Simulation summary

Crystal  Space group  Case  Functional  Remark  Lowest Γ-point phonon frequency excluding acoustic modes (imaginary reported as negative) [cm^-1]
Cd2AuAg  Fm-3m  -  LDA  -  89.80
LiCuHBr  P3m1  -  optB88-vdW  -  -365.9
YCd4SbO4  P4/mmm  -  PBE  -  37.45
InGaNAs  I212121  -  PBE  -  76.65
ZrNbCN  P4/mmm  -  PBE  -  191.0
La2TiFeO6  P4/mmm  -  PET-OMat-S (machine-learned potential)  -  -74.37
SrMgS2  R-3m  -  PBEsol  -  137.5
ordered WSe1.5S0.5  -  2D sheet, +2% biaxial strain in its plane  Stillinger-Weber (force field)  -  118.7
AuGaSeTe  P3m1  -  PET-MAD-S 1.6 (machine-learned potential)  -  29.46
Ag2S  Fm-3m  on the lattice of Na2S  PBEsol+D3(BJ)  doubtful  -77.18
NiWO4  P2/c  +2% uniaxial strain along [100]  SevenNet-l3i5 (machine-learned potential)  not the ground state  93.25
ZrTe2  P-3m1  +2% biaxial strain in the (0001) plane  optB88-vdW  -  98.69